Computed values

Compound & Case & Theory & Remark & Result \\
\hline
bond scission of adsorbed CH2CO that gives CHCO* and H* on ruthenium (10-11) & - & rev-vdW-DF2 & not checked against measurements & reaction energy with each species adsorbed separately -0.23 eV \\
elementary step *N2H4 → *NH2NH + *H on Ir(111) in the presence of 1.9 adsorbed MeCp per nm² & supercell area of 1.61 nm² & r2SCAN+rVV10//rev-vdW-DF2 & not checked against measurements & reaction energy with each species adsorbed separately -0.34 eV \\
2×1-reconstructed Si(100) with both atoms of each dimer terminated by one H apiece & reaction [C4H9O3P]H* + Ru(EtCp)2 → [C4H9O3P]Ru(EtCp)* + EtCpH (Ru(EtCp)2 = bis(ethylcyclopentadienyl)ruthenium) at a full inhibitor layer of butylphosphonic acid (bound by BuPO3H2 + H* → PC4H10O3* + H2; 5.1 per nm²), less one molecule per cell,, surface cell area 1.18 nm² & r2SCAN+rVV10 & not checked against measurements & E(adsorbed products) − E(separated reactants) 1.74 eV; reaction energy between isolated reactants and isolated products 2.90 eV \\
bond scission of adsorbed BH2Cl that gives BH2* and Cl* on molybdenum (111) & - & r2SCAN+rVV10//rev-vdW-DF2 & not checked against measurements & reaction energy with each species adsorbed separately -1.32 eV \\
amorphous SiO2 with 4.1 OH per nm² & reaction O-H* + Ru(PhEt)(Et-chd) → O-Ru(PhEt)(Et-chd·H)* (Ru(PhEt)(Et-chd) = (1-ethyl-1,4-cyclohexadiene)(ethylbenzene)ruthenium) at a full inhibitor layer of acetic acid (bound by AcOH + OH* → C2H3O2* + H2O; 3.4 per nm²), less one molecule per cell,, 1.45 nm² cell & r2SCAN+rVV10 & not checked against measurements; a spectator ligand has slipped on or left its metal; one patch of a glass that a learned potential made; the slab has a lower form & E(adsorbed products) − E(separated reactants) 0.12 eV \\
reaction Ti(N(CH3)2)2(NH2)Cl2* → Ti(N(CH3)2)2(NH)Cl2* + H* on N/Ti-terminated TiN(100) & - & optB88-vdW//rev-vdW-DF2 & this method puts whole depositions too far uphill & reaction energy with each species adsorbed separately 0.47 eV \\
dissociation of adsorbed CO2 into adsorbed CO and an adsorbed O atom on Si-terminated IrSi(011) (axes b < a < c) & - & rev-vdW-DF2 & not checked against measurements & reaction energy with each species adsorbed separately 0.41 eV \\
reaction Rh(CH3C(O)CHC(CH2)O)(CO)2* → Rh(CO)2* + CH3C(O)CHC(CH2)O* on Si-terminated MnP-type RhSi(011) (axes b < a < c) & - & optB88-vdW//rev-vdW-DF2 & this method puts whole depositions too far uphill & reaction energy with each species adsorbed separately -1.02 eV \\
decomposition of surface-bound Si2H6 to surface-bound SiH3SiH2 and H on Rh(111) with 4.0 coadsorbed Cl atoms per nm² & supercell area of 1.01 nm² & r2SCAN+rVV10//rev-vdW-DF2 & not checked against measurements; it may split as it lands; a bond is so stretched that an adsorbate may be little more than its pieces; an adsorbed state may be short-lived; the slab's lower magnetic state isn't used & reaction energy with each species adsorbed separately -3.77 eV \\
dissociation of adsorbed CH3CH(CH2)CH3 into CH3C(CH2)CH3* and H* on Al-terminated θ-CuAl2(001) & - & optB88-vdW//rev-vdW-DF2 & not checked against measurements & reaction energy with each species adsorbed separately 0.22 eV \\
bond scission of adsorbed WO2Br2 that gives WOBr2* and O* on tungsten (110) & - & RPBE//rev-vdW-DF2 & this method puts whole depositions too far uphill; a bond is so stretched that an adsorbate may be little more than its pieces & reaction energy with each species adsorbed separately -0.02 eV \\
reaction Ru(Me-amd)2(CO)2* → Ru(Me-amd)(CO)2* + Me-amd* on Al-terminated RuAl(100) & Me-amd: N,N'-dimethylacetamidinate & rev-vdW-DF2 & this method puts whole depositions too far uphill & reaction energy with each species adsorbed separately -3.64 eV \\
the reaction Ta(CH3)3Cl2* → Ta(CH3)2Cl2* + CH3* on Al-terminated Al3Ta(110) & - & r2SCAN+rVV10//rev-vdW-DF2 & this method puts whole depositions too far uphill; an adsorbed state has a lower form, perhaps behind a barrier & reaction energy with each species adsorbed separately -1.87 eV \\
AlH3–N(CH3)3 bond cleavage in adsorbed AlH3(N(CH3)3), leaving AlH3* and N(CH3)3*, on the Al/Ni-terminated (110) surface of NiAl & - & rev-vdW-DF2 & this method puts whole depositions too far uphill & reaction energy with each species adsorbed separately 0.21 eV \\
pristine Pt(111) & reaction Ru(tmm)(CO)3 → Ru(tmm)(CO)2* + CO* (Ru(tmm)(CO)3 = tricarbonyl(trimethylenemethane)ruthenium) at a full inhibitor layer of butanethiol (bound by BuSH → C4H9S* + ½ H2; 5.4 per nm²), less one molecule per cell,, surface cell area 1.67 nm² & rev-vdW-DF2//r2SCAN+rVV10 & not checked against measurements & E(adsorbed products) − E(separated reactants) 0.04 eV \\
Al(CH3CH(CH2)CH3)2F* → Al(CH3CH(CH2)CH3)2* + F* on the Al/Co-terminated CoAl(110) surface & - & RPBE//rev-vdW-DF2 & this method puts whole depositions too far uphill & reaction energy with each species adsorbed separately 0.52 eV \\